When substitutional Sc on the Si site at the C core of the basal 90° Shockley partial dislocation in C1 Si1 in No. 186 (4H polytype, Burgers vector 1/3⟨1-100⟩, line along ⟨11-20⟩, glide plane (0001), core structure: glide set, with the double-period reconstruction, one defect per 12.3 Å of line) is calculated with r²SCAN, the shortest interatomic distance to Sc at the core in charge state -1 is 2.13 Å, the Löwdin Q(Sc), core site, charge state -1 is 1.12 e, the distance r from the core center, most stable site, charge state -1 is 3.5 Å and the percentage excess in Voronoi volume, in the pristine core, at its preferred site in charge state -1 is 6.5 %.